First-principles data

transition-state theory on rev-vdW-DF2//r2SCAN+rVV10 (no better than guessing on published processes) run on clean TiN(100) slab versus an a-Si₃N₄ slab with mixed termination (4.3 NH₂ + 4.3 NH per nm²), initial uptake of (2,4-dimethylpentadienyl)(ethylcyclopentadienyl)ruthenium after the inhibitor acetylacetone (enol) (100 Pa; a full layer wherever it stays), p_precursor = 10 Pa (remark: this method missed its lab check on sticking probabilities; first steps on ideal surfaces, not a film's selectivity; one patch of a glass that a learned potential made; the limits are for a further step that takes 1 s or no time; the slab has a lower form; this approach missed its lab check on selectivity; uptake on Si3N4 may be too low; uptake on TiN(100) is rough) finished: lower limit of log10 of the uptake rate on TiN(100) over that on Si3N4 (150 °C) = -57.1, upper limit of log10 of the uptake rate on TiN(100) over that on Si3N4 (150 °C) = -49.8